Hf2TiC2 (C2/m), (001) surface, 5.9 Å film
functional: r2SCAN
surface energy: 2.19 J/m2

rhombohedral PtMnF6 (R-3), (10-10) facet, 6.0 Å slab
functional: r2SCAN+rVV10
remark: not the ground state; doubtful: it includes the strain energy of another functional's geometry
surface energy: 0.58 J/m2